Calculated properties

crystal; symmetry; theory; result
Er3Ga5O12; Ia-3d, #230; DFT (r2SCAN); "electron effective mass mn* (density of states) 0.33 m_e; 300 K effective density of conduction-band states NC 4.8e+18 cm^-3; ΔE to next CB 1.33 eV; hole effective mass 5.5 m_e; effective hole mass for density of states calculations 12 m_e; 300 K effective density of valence-band states NV 9.9e+20 cm^-3"
MgV2O4; C2/c, #15; r²SCAN+U; "electron effective mass mn* (density of states) 9.5 m_e; 300 K effective density of conduction-band states NC 7.4e+20 cm^-3; E(next same-spin CB) − E(lowest CB) 0.02 eV; hole effective mass 5.2 m_e; effective hole mass for density of states calculations 4.6 m_e; 300 K effective density of valence-band states NV 2.4e+20 cm^-3"
CsPbMnCl6; P1, #1; r²SCAN+U+rVV10; "electron effective mass mn* (density of states) 3.0 m_e; 300 K effective density of conduction-band states NC 1.3e+20 cm^-3; E(next same-spin CB) − E(lowest CB) 3.00 eV; exchange splitting between the conduction band minima of the two spin channels 2.42 eV; hole effective mass 2.8 m_e; effective hole mass for density of states calculations 4.6 m_e"
LiTlUBr6; P-31c, #163; r²SCAN+U; "electron effective mass mn* (density of states) 12 m_e; 300 K effective density of conduction-band states NC 1.1e+21 cm^-3; E(next same-spin CB) − E(lowest CB) 0.00 eV; exchange splitting between the conduction band minima of the two spin channels 1.02 eV; hole effective mass 1.7 m_e; effective hole mass for density of states calculations 0.96 m_e"
α-AgCuPO4; -; DFT (r2SCAN); "electron effective mass mn* (density of states) 19 m_e; 300 K effective density of conduction-band states NC 2e+21 cm^-3; E(next same-spin CB) − E(lowest CB) 0.00 eV; hole effective mass 16 m_e; effective hole mass for density of states calculations 19 m_e; 300 K effective density of valence-band states NV 2e+21 cm^-3"
beta-La2WO6; -; DFT (r2SCAN); "electron effective mass mn* (density of states) 12 m_e; 300 K effective density of conduction-band states NC 1e+21 cm^-3; ΔE to next CB 0.00 eV; hole effective mass 9.1 m_e; effective hole mass for density of states calculations 12 m_e; 300 K effective density of valence-band states NV 9.9e+20 cm^-3"
Rb3SbS3; P2_13, #198; r²SCAN+rVV10; "electron effective mass mn* (density of states) 4.5 m_e; 300 K effective density of conduction-band states NC 2.4e+20 cm^-3; ΔE to next CB 0.00 eV; hole effective mass 14 m_e; effective hole mass for density of states calculations 17 m_e; 300 K effective density of valence-band states NV 1.8e+21 cm^-3"
Na8Fe2O7; P2_1/c, #14; r²SCAN+U; "electron effective mass mn* (density of states) 0.54 m_e; 300 K effective density of conduction-band states NC 1e+19 cm^-3; E(next same-spin CB) − E(lowest CB) 0.36 eV; hole effective mass 20 m_e; effective hole mass for density of states calculations 9.9 m_e; 300 K effective density of valence-band states NV 7.8e+20 cm^-3"
Mn4Ta2O9; Cc, #9; r²SCAN+U; "electron effective mass mn* (density of states) 6.0 m_e; 300 K effective density of conduction-band states NC 3.7e+20 cm^-3; E(next same-spin CB) − E(lowest CB) 0.01 eV; hole effective mass 9.9 m_e; effective hole mass for density of states calculations 9.4 m_e; 300 K effective density of valence-band states NV 7.2e+20 cm^-3"
KBa4(BO3)3; Ama2; DFT (r2SCAN); "electron effective mass mn* (density of states) 0.58 m_e; 300 K effective density of conduction-band states NC 1.1e+19 cm^-3; ΔE to next CB 0.62 eV; hole effective mass 8.7 m_e; effective hole mass for density of states calculations 5.7 m_e; 300 K effective density of valence-band states NV 3.4e+20 cm^-3"
LiHoZrS4; Imma, #74; DFT (r2SCAN); "electron effective mass mn* (density of states) 0.59 m_e; 300 K effective density of conduction-band states NC 1.1e+19 cm^-3; ΔE to next CB 0.20 eV; hole effective mass 0.83 m_e; effective hole mass for density of states calculations 0.95 m_e; 300 K effective density of valence-band states NV 2.3e+19 cm^-3"
BaCa2WN4; Pmn2_1, #31; DFT (r2SCAN); "electron effective mass mn* (density of states) 1.7 m_e; 300 K effective density of conduction-band states NC 5.4e+19 cm^-3; ΔE to next CB 0.04 eV; hole effective mass 2.1 m_e; effective hole mass for density of states calculations 3.9 m_e; 300 K effective density of valence-band states NV 1.9e+20 cm^-3"
zircon-type SmVO4; -; DFT (r2SCAN); "electron effective mass mn* (density of states) 1.1 m_e; 300 K effective density of conduction-band states NC 3.1e+19 cm^-3; ΔE to next CB 0.69 eV; hole effective mass 4.3 m_e; effective hole mass for density of states calculations 7.0 m_e; 300 K effective density of valence-band states NV 4.7e+20 cm^-3"
Ca2PdNbO6; P21/m; DFT (r2SCAN); "electron effective mass mn* (density of states) 3.0 m_e; 300 K effective density of conduction-band states NC 1.3e+20 cm^-3; E(next same-spin CB) − E(lowest CB) 0.25 eV; hole effective mass 2.0 m_e; effective hole mass for density of states calculations 3.1 m_e; 300 K effective density of valence-band states NV 1.4e+20 cm^-3"
Cs2RbNbBr8; P2/m, #10; r²SCAN+rVV10; "electron effective mass mn* (density of states) 6.4 m_e; 300 K effective density of conduction-band states NC 4.1e+20 cm^-3; ΔE to next CB 0.01 eV; hole effective mass 4.8 m_e; effective hole mass for density of states calculations 5.4 m_e; 300 K effective density of valence-band states NV 3.2e+20 cm^-3"
YbPS4; I41/acd; DFT (r2SCAN); "electron effective mass mn* (density of states) 10 m_e; 300 K effective density of conduction-band states NC 8.1e+20 cm^-3; E(next same-spin CB) − E(lowest CB) 0.00 eV; hole effective mass 5.3 m_e; effective hole mass for density of states calculations 4.5 m_e; 300 K effective density of valence-band states NV 2.4e+20 cm^-3"